crystal & space group & system & functional & remark & result \\
\hline
ordered Mo$_{0.5}$W$_{0.5}$O$_3$ & P4mm & neutral V$_{Mo}$, 32-atom cell & r2SCAN meta-GGA & doubtful: the moment doesn't fit the electron count, so bands are partly filled on this k-mesh & net spin moment of the cell 0.630 μB; largest spin moment on one atom 0.093 μB \\
Ta2TiPt2Se10 & Cm & sheet, 1 layer & r²SCAN+D3(BJ) & - & formation energy -0.67 eV per atom \\
TaP & I4$_1$md & neutral C$_{i}$, 36-atom cell, Ta-rich & PET-MAD-S 1.6 (machine-learned potential) & - & formation energy 3.19 eV \\
AgCuPS$_4$ & I$\bar{4}$ & - & OFR2 & - & density of states within about 0.4 eV of the Fermi level 0.569 states/eV per atom \\
Ru5Pt4 & I4/mmm & - & r2SCAN meta-GGA & - & lattice constant a 8.181 Å; lattice constant c 3.836 Å; density 16.63 g/cm³; mean distance to the nearest neighbour 2.646 Å; shortest distance between two atoms 2.632 Å \\
Sc$_4$MoWO$_{12}$ & Amm2 & - & DFT (PBEsol) & doubtful & hole mass (harmonic mean over directions) 1.869 m_e \\
Zr5Te4 & I4/m & Lu substituting for Zr (7-fold site), 1 in 15 & HSE06 hybrid DFT & - & substitution energy 0.01 eV \\
ZrMoGe & Pnma & - & mBEEF & - & density of states within about 0.4 eV of the Fermi level 0.447 states/eV per atom \\